## orthorhombic intermetallic LaZn2In [Pmma, #51]
r2SCAN+SOC results
density of states within about 0.4 eV of the Fermi energy: 0.416 states/eV per atom

## tetragonal intermetallic TaW4(100) [I4/m, #87], 14.2 Å thin film
DFT-r2SCAN results
mean distance to the closest neighbouring atom: 2.699 Å
extent of the slab's atomic coordinates along the surface normal: 13.07 Å
separation of the closest pair of atoms: 2.593 Å

## MoW5Al8 [Cmmm]
DFT-r2SCAN results
mass density: 9.564 g/cm3
mean distance to the closest neighbouring atom: 2.695 Å
lattice parameter a: 4.555 Å
b lattice parameter: 20.61 Å
cell parameter along the c axis: 4.555 Å
average bond length from W to its 14 closest atoms: 2.884 Å

## orthorhombic magnesium silver gold oxide (Mg2AgAuO4) [Cmmm, #65]
DFT-r2SCAN results
mass density: 7.335 g/cm3
mean distance to the closest neighbouring atom: 2.039 Å
lattice parameter a: 5.613 Å
b lattice parameter: 11.23 Å
cell parameter along the c axis: 2.997 Å
average bond length from Ag to its 2 closest atoms: 2.018 Å

## orthorhombic K2SiAsP [Ima2, #46]
PBEsol+D3(BJ) results
mixing energy relative to K2SiP2 and K2SiAs2 in the Ibam structure: 2.906 meV/atom
m_h* (harmonic average over directions): 0.745 m₀

## monoclinic scandium indium aluminum nitride (ScIn3Al3N7) [Cm, #8]
DFT-r2SCAN results
mass density: 5.187 g/cm3
mean distance to the closest neighbouring atom: 1.958 Å
lattice parameter a: 11.15 Å
b lattice parameter: 3.310 Å
cell parameter along the c axis: 9.902 Å
lattice parameter β (conventional cell): 95.20 degrees

## anorpiment (arsenious sulfide)
mTASK results
calculated maximum gap around the Fermi energy: 2.856 eV
calculated HOMO-LUMO gap: 2.856 eV
experiment: As2S3 (monoclinic, P21/c): band gap = 2.5 eV

## tetragonal intermetallic CoCuAl [I4mm, #107]
DFT-PBEsol results
cell volume per atom: 11.5 Å³/atom